{"formula": "fluorite-type tin dioxide", "xc": "HSE06+BSE", "real part of the complex refractive index at 589 nm with excitonic effects": 2.358, "experiment": "SnO2 (tetragonal, P42/mnm): refractive index 1.997 (293 K)"}
{"formula": "Zr6Ta3Ir2Rh", "sg": "Cmmm", "case": "+2.25% biaxial strain in the (100) plane", "xc": "r²SCAN", "mean atomic volume [A^3/atom]": 19.4}
{"formula": "AgAuIn4", "sg": "P4/mmm", "xc": "r²SCAN", "electronic density of states near the Fermi level (within about 0.2 eV) [states/eV per atom]": 0.358, "intraband plasma frequency ωp (isotropic average) [eV]": 7.547, "ab-plane unscreened plasma frequency [eV]": 7.586, "c-axis unscreened plasma energy [eV]": 7.469, "bulk resistivity × MFP, directional mean [10⁻¹⁶ Ω m²]": 11.16, "ρ0λ within the basal plane [10⁻¹⁶ Ω m²]": 11.06}
{"formula": "LuAgSSe", "sg": "R-3m", "xc": "optB88-vdW", "calculated bandgap energy [eV]": 1.33}
{"formula": "CsRbWF6", "sg": "P3m1", "xc": "GGA-PBEsol", "ΔHf [eV per atom]": -2.57}
{"formula": "indium(III) oxide", "sg": "Pnma", "xc": "HSE06", "calculated bandgap energy [eV]": 1.68, "experiment": "In2O3 (Ia-3): band gap 2.8 eV (indirect)"}
{"formula": "InSnTe3", "sg": "P-31m", "xc": "rVV10", "electronic density of states near the Fermi level (within about 0.4 eV) [states/eV per atom]": 0.287, "G_VRH [GPa]": 9.54, "aggregate Young's modulus Y (VRH) [GPa]": 25.36, "C11 [GPa]": 57.36, "C12 [GPa]": 23.17, "C13 [GPa]": 12.33}
{"formula": "Ta2W4Nb", "sg": "R-3m", "xc": "HSE06", "ΔHf [eV per atom]": -0.07}
{"formula": "TiRh2Al3", "sg": "P4/mmm", "case": "(001)-plane biaxial strain: -0.75%", "xc": "r2SCAN+rVV10", "electronic density of states near the Fermi level (within about 0.2 eV) [states/eV per atom]": 0.388, "ΔE vs. the undeformed cell [meV atom⁻¹]": 1.216, "average of the two in-plane principal stresses (tension taken as positive) [GPa]": -1.751}
{"formula": "BAl2P3", "sg": "Immm", "xc": "WC", "electronic density of states near the Fermi level (within about 0.2 eV) [states/eV per atom]": 0.388}
{"formula": "CsK2AsO4", "sg": "I-42m", "case": "P = 5 GPa", "xc": "r²SCAN", "mean atomic volume [A^3/atom]": 18.0}
{"formula": "NbPtAl2", "sg": "Cmmm", "xc": "GGA-PBEsol", "electronic density of states near the Fermi level (within about 0.4 eV) [states/eV per atom]": 0.454}
{"formula": "copper(II) selenide", "sg": "Pmmn", "xc": "LDA", "remark": "doubtful", "⟨vF⟩ [10⁵ m/s]": 5.102}
{"formula": "Pd2InHf", "sg": "Cmmm", "xc": "SevenNet-0 (machine-learned potential)", "mean atomic volume [A^3/atom]": 18.6}
{"formula": "SrPd2As2", "sg": "I4/mmm", "xc": "WC", "electronic density of states near the Fermi level (within about 0.2 eV) [states/eV per atom]": 0.394}
{"formula": "LuScSe2", "sg": "R-3m", "xc": "PET-MAD-S 1.6 (machine-learned potential)", "mean atomic volume [A^3/atom]": 21.3}